{"formula": "C5H5ClIAs", "sg": "P21/m", "xc": "HLE16", "remark": "doubtful", "electron effective mass m* [m_e]": 2.24}
{"formula": "layered perovskite Sr2Nb2O7", "sg": "Cmc21", "case": "-4.5% biaxial strain in the (001) plane, other dimensions held", "xc": "r²SCAN", "electron effective mass m* [m_e]": 1.19}
{"formula": "C2I4O2Pt2", "sg": "C2/c", "case": "-0.75% biaxial strain in the (001) plane", "xc": "r²SCAN", "remark": "doubtful", "electron effective mass m* [m_e]": 1.92}
{"formula": "C2H6Hg", "sg": "P21/c", "xc": "rVV10", "electron effective mass m* [m_e]": 0.79}
{"formula": "Ga6AlInAs7Sb", "sg": "Cm", "case": "-1% uniaxial strain along [001]", "xc": "r²SCAN", "electron effective mass m* [m_e]": 0.06}
{"formula": "MoS3", "sg": "Pnma", "case": "-1.2% biaxial strain in the (001) plane", "xc": "rev-vdW-DF2", "remark": "doubtful", "electron effective mass m* [m_e]": 0.99}
{"formula": "LiAgPbSe2", "sg": "P2/c", "xc": "r²SCAN", "electron effective mass m* [m_e]": 0.34}
{"formula": "C3I3N3", "sg": "R-3c", "xc": "LDA", "electron effective mass m* [m_e]": 0.81}
{"formula": "BeCd3S4", "sg": "I-42m", "case": "-1% uniaxial strain along [110]", "xc": "PBEsol", "electron effective mass m* [m_e]": 0.17}
{"formula": "C5H4N2O2", "sg": "P21/m", "case": "at 2 GPa", "xc": "r2SCAN+D3(BJ)", "remark": "doubtful", "electron effective mass m* [m_e]": 2.82}
{"formula": "ZnAlSbS", "sg": "R3m", "xc": "r²SCAN", "remark": "doubtful: the gap is so narrow that the bands may be inverted", "electron effective mass m* [m_e]": 0.16}
{"formula": "Br3F", "sg": "Cmc21", "case": "at 4 GPa", "xc": "r2SCAN+D3(BJ)", "electron effective mass m* [m_e]": 0.41}
{"formula": "Mg3AsCl3", "sg": "Pm", "xc": "revTPSS", "electron effective mass m* [m_e]": 0.33}
{"formula": "CuGaSi2O6", "sg": "R3", "case": "at 5 GPa", "xc": "TASK", "electron effective mass m* [m_e]": 0.42}
{"formula": "Ag2SiSeTe2", "sg": "Cmc21", "xc": "PBEsol", "remark": "doubtful: the gap is so narrow that the bands may be inverted", "electron effective mass m* [m_e]": 0.07}
{"formula": "β-KrF2", "sg": "P42/mnm", "case": "at 4 GPa", "xc": "r2SCAN+rVV10", "electron effective mass m* [m_e]": 0.84}
{"formula": "CH8N4O4S", "sg": "P-1", "xc": "HSE06+D3(BJ)", "remark": "doubtful", "electron effective mass m* [m_e]": 5.23}
{"formula": "Li3PSe4", "sg": "Pmn21", "case": "-0.8% biaxial strain in the (010) plane", "xc": "rMS-RPBEl", "remark": "doubtful", "electron effective mass m* [m_e]": 0.70}
{"formula": "CsRbAg6Te4", "sg": "C2/m", "case": "+0.8% uniaxial strain along [001]", "xc": "PBEsol", "electron effective mass m* [m_e]": 0.67}
{"formula": "CdI2-type NiO2", "case": "+1.6% uniaxial strain along [1-100], other dimensions held", "xc": "HSE06+D3", "remark": "doubtful", "electron effective mass m* [m_e]": 0.86}
{"formula": "BeO", "sg": "P42/mnm", "xc": "HSE06", "electron effective mass m* [m_e]": 0.57}
{"formula": "Pb6SSe3Te2", "sg": "P3m1", "xc": "LDA", "electron effective mass m* [m_e]": 0.12}
{"formula": "CdHg4S2Se3", "sg": "Imm2", "xc": "HSE06", "remark": "doubtful: the gap is so narrow that the bands may be inverted", "electron effective mass m* [m_e]": 0.03}
{"formula": "Al6N5As", "sg": "R3", "case": "+1% biaxial strain in the (0001) plane", "xc": "rSCAN", "electron effective mass m* [m_e]": 0.26}